Computed values

crystal & system & theory & remark & intrinsic activation energy of the surface step, from the adsorbed reactant [eV] \\
\hline
reaction Al(hfac)I* → AlI* + hfac* on Al/Cu-terminated η2-CuAl(001) (axes b < c < a) & hfac: hexafluoroacetylacetonate & r2SCAN+rVV10//rev-vdW-DF2 & the same calculation in rev-vdW-DF2 missed its lab check; the barrier may be too low, as DFT didn't follow the whole path & 1.97 \\
surface reaction Rh(CH2CHCH2)(CO)2_ads → Rh(CH2CHCH)(CO)2_ads + H_ads on Rh(111) with 7.9 × 10¹⁴ cm⁻² of preadsorbed O & 1.01 nm² cell & r2SCAN+rVV10//rev-vdW-DF2 & the same calculation in rev-vdW-DF2 missed its lab check on clean surfaces' barriers; the layer rearranges into a higher form than its reference, and a lower one may exist; the barrier may be too high, as the path starts above the reactants' lowest state; the search may have missed a lower arrangement of the layer; the slab's lower magnetic state isn't used & 1.58 \\
MoO2Cl2* → MoO2Cl* + Cl* on Mo(321) already carrying 12.6 × 10¹⁴ NH/cm² & 1.11 nm² cell & rev-vdW-DF2 & this method missed its lab check on clean surfaces' barriers; a bond is so stretched that an adsorbate may be little more than its pieces; it may split as it lands; the saddle has no imaginary mode on a rigid slab & 0.04 \\
loss of the CH3NC(CH3)NCH2 ligand from Cu(CH3NC(CH3)NCH2)* to the Cu(111) surface, leaving Cu* & - & optB88-vdW//rev-vdW-DF2 & the same calculation in rev-vdW-DF2 missed its lab check & 0.26 \\